Simulation summary

formula	system	method	remark	result
amorphous SiO2 with 4.1 OH per nm²	Mo(CO)6 adsorbed on a full inhibitor layer of butylphosphonic acid (bound by BuPO3H2 + OH* → PC4H10O3* + H2O; 3.4 per nm²), less one molecule per cell,, 1.45 nm² cell, gas at 10 Pa	transition-state theory on ωB97M-V//r2SCAN+rVV10	not checked against measurements; one patch of a glass that a learned potential made; the slab has a lower form; with estimated vibrations	log10 of the equilibrium fractional coverage of the molecular (non-dissociated) precursor state at 250 °C, ignoring its reactions -3.8
bare tungsten(110)	bis(cyclopentadienyl)dihydridomolybdenum adsorbed on a full inhibitor layer of acetic acid (bound by AcOH → C2H3O2* + ½ H2; 7.4 per nm²), less one molecule per cell,, lateral cell area 1.48 nm², under 10 Pa of gas	transition-state theory on r2SCAN+rVV10	not checked against measurements; with estimated vibrations	log10 of the equilibrium fractional coverage of the molecular (non-dissociated) precursor state at 250 °C, ignoring its reactions -9.7
a-Si<sub>3</sub>N<sub>4</sub> with 4.3 NH<sub>2</sub>/nm² and 4.3 NH/nm²	H2O adsorbed on a full inhibitor layer of pivalic acid (bound by tBuCOOH + NH2* → C5H9O2* + NH3; 3.4 per nm²), lateral cell area 1.16 nm², under 10 Pa of gas	transition-state theory on rev-vdW-DF2//r2SCAN+rVV10	r2SCAN+rVV10 missed its lab check on layers' densities and losses; one patch of a glass that a learned potential made; the slab has a lower form	log10 of the equilibrium fractional coverage of the molecular (non-dissociated) precursor state at 250 °C, ignoring its reactions -9.2
clean TiN (100) facet	tricarbonyl(trimethylenemethane)ruthenium adsorbed on a full inhibitor layer of hexafluoroacetylacetone (enol) (bound by Hhfac → C5HO2F6* + ½ H2; 2.8 per nm²), lateral cell area 1.78 nm², under 10 Pa of gas	transition-state theory on optB88-vdW//r2SCAN+rVV10	not checked against measurements; its electronic state is in doubt; with estimated vibrations	log10 of the equilibrium fractional coverage of the molecular (non-dissociated) precursor state at 250 °C, ignoring its reactions -9.1
amorphous Al<sub>2</sub>O<sub>3</sub> with 7.2 OH/nm²	MoCl5 adsorbed on a full inhibitor layer of benzotriazole (bound by benzotriazole + OH* → C6H4N3* + H2O; 3.6 per nm²), less one molecule per cell,, lateral cell area 1.11 nm², under 10 Pa of gas	transition-state theory on rev-vdW-DF2//r2SCAN+rVV10	not checked against measurements; one patch of a glass that a learned potential made; the slab has a lower form; with estimated vibrations	log10 of the equilibrium fractional coverage of the molecular (non-dissociated) precursor state at 400 °C, ignoring its reactions -5.1
bare copper(111)	RuO4 adsorbed on a full inhibitor layer of CF3COOH (bound by CF3COOH → C2O2F3* + ½ H2; 6.1 per nm²), less one molecule per cell,, lateral cell area 1.48 nm², under 10 Pa of gas	transition-state theory on rev-vdW-DF2//r2SCAN+rVV10	not checked against measurements; the inhibitors move aside, over an unknown barrier; with estimated vibrations	log10 of the equilibrium fractional coverage of the molecular (non-dissociated) precursor state at 250 °C, ignoring its reactions 0.0
amorphous HfO<sub>2</sub> with 6.7 OH/nm²	bis(ethylcyclopentadienyl)ruthenium adsorbed on a full inhibitor layer of 3-hexyne (bound by hexyne + H* → C6H11*; 2.5 per nm²), lateral cell area 1.19 nm², under 10 Pa of gas	transition-state theory on optB88-vdW//r2SCAN+rVV10	not checked against measurements; one patch of a glass that a learned potential made; with estimated vibrations	log10 of the equilibrium fractional coverage of the molecular (non-dissociated) precursor state at 250 °C, ignoring its reactions -5.8
Cu<sub>2</sub>O(100) model of the Cu native oxide, with 5.6 bridging OH sites per nm²	Mo(CO)6 adsorbed, lateral cell area 1.43 nm², under 10 Pa of gas	transition-state theory on optB88-vdW//r2SCAN+rVV10	not checked against measurements	log10 of the equilibrium fractional coverage of the molecular (non-dissociated) precursor state at 250 °C, ignoring its reactions -8.1
bare Ru(0001)	HfCl4 adsorbed on a full inhibitor layer of pivalic acid (bound by tBuCOOH → C5H9O2* + ½ H2; 3.8 per nm²), less one molecule per cell,, 1.57 nm² cell, gas at 10 Pa	transition-state theory on optB88-vdW//r2SCAN+rVV10	not checked against measurements; it binds more strongly between the inhibitors; with estimated vibrations	log10 of the equilibrium fractional coverage of the molecular (non-dissociated) precursor state at 250 °C, ignoring its reactions -6.9
bare molybdenum(110)	MoCl5 adsorbed on a full inhibitor layer of pyrrole (bound by pyrrole → C4H4N* + ½ H2; 4.6 per nm²), lateral cell area 1.54 nm², under 10 Pa of gas	transition-state theory on optB88-vdW//r2SCAN+rVV10	not checked against measurements; each molecule is taken to wait as the bound ion; the adsorbed precursor is ionized, so this holds only at about one per cell; with estimated vibrations	log10 of the equilibrium fractional coverage of the molecular (non-dissociated) precursor state at 400 °C, ignoring its reactions 0.0
amorphous TiO2 with 4.1 OH per nm²	bis(ethylcyclopentadienyl)ruthenium adsorbed on a full inhibitor layer of acetylacetone (enol) (bound by Hacac + OH* → C5H7O2* + H2O; 2.0 per nm²), 1.46 nm² cell, gas at 10 Pa	transition-state theory on r2SCAN+rVV10	not checked against measurements; one patch of a glass that a learned potential made; with estimated vibrations	log10 of the equilibrium fractional coverage of the molecular (non-dissociated) precursor state at 250 °C, ignoring its reactions -4.4